Computed values

Within r2SCAN+rVV10, a surface Zn atom (bonded to 4 O, and to Cl of the adsorbate; 1.0 Å below the adsorbate-free surface's top heavy atom) beside the adsorbed product of the step O-H* + MoO2Cl2 → O-MoO2Cl* + HCl on (0001) face of wurtzite-structure ZnO after hydroxylation, carrying 5.6 OH bridges per nm² (adsorption density 0.92 nm⁻²) (remark: the slab has an unscreened polarization field; the product may have lower forms) is found to have a shortest Zn–O bond of 1.99 Å, a max. Zn-O bond distance of 2.23 Å and an interatomic distance of the Zn-Cl bond (substrate to adsorbate) of 2.44 Å.